First-principles data

Within hybrid DFT (HSE06), V_O + H near the interface of a-SiO2 on a-InGaZnO4 (model 2) (depth in a-InGaZnO4 = 0.5 Å, relative to interface 2) (remark: one site in one model; the defect moves or rebonds away from this site; a lower structure may be missing; the passivant doesn't stay bonded at the defect; includes a wider rearrangement of the stack; not checked against measurements) is found to have an Eb(H) referenced to H interstitial 5.0 Å inside a-SiO2, bound > 0, EF = EV of a-InGaZnO4 of 0.36 eV.